InSb3Te6 (R3m) / PBE+D3(BJ) (remark: doubtful) / average DOS within approximately ±0.2 eV of the Fermi level 0.080 states/eV per atom
La-Au-Ag-In compound La2Au4AgIn (R-3m) / LAK / average DOS within approximately ±0.2 eV of the Fermi level 0.487 states/eV per atom
Cr2IBr5, sheet, -2% biaxial strain in its plane / PBE (remark: doubtful) / EA 4.40 eV
K2AuF4 (C2/m), started as C2/m / r2SCAN / cell volume per atom 17.4 A^3/atom
Ca2ZnO3 (calcium zinc oxide) (Immm) / PBEsol / cell volume per atom 12.4 A^3/atom
Ge5Si (P-3m1) / HSE06@PBE / calculated Eg^dir 0.854 eV
PbSrSn2O6 (lead strontium tin oxide) (P4/mmm) / PBE (remark: doubtful) / directionally averaged hole effective mass (harmonic mean) 1.374 m_e
GaInAsSb (R3m), (0001) biaxial strain, ε = +3.6% / PBE / average DOS within approximately ±0.2 eV of the Fermi level 0.116 states/eV per atom / E(ε) − E(0) 19.49 meV atom⁻¹ / average in-plane stress (tensile positive) 2.733 GPa
Al2GaB3N6 (Cm), -0.75% strain applied along the [010] axis / PBE+D3(BJ) / unit-cell edge length a 10.98 Å / length of lattice vector b 2.687 Å / cell length c 8.538 Å / density 3.761 g cm⁻³ / average nearest-neighbor distance 1.607 Å / distance from boron to the closest atom in its first coordination shell 1.448 Å
Au-Ag-Cd compound AuAgCd2 (Pmm2) / LDA / calculated bandgap 0.00 eV
Mg4SSeTe2 (P-42m) / PBEsol / electron effective mass 0.22 m_e
LaSi2TaO8 (I-4m2), at 5 GPa / r2SCAN (remark: without LO-TO splitting) / maximum zone-center phonon frequency (no LO-TO splitting) 1083 cm-1
GaInSSe (P3m1) / PBE+D3(BJ) / cell volume per atom 25.1 A^3/atom
La2ScAlO6 (lanthanum scandium aluminum oxide) (P4/mmm), at 5 GPa / PBE / cell volume per atom 12.0 A^3/atom
Au2CuSn (P4mm) / PET-MAD-S 1.6 (machine-learned potential) / B0 97 GPa
Bi2Te2ClI (P3m1) / PBE+D3(BJ) / B0 22 GPa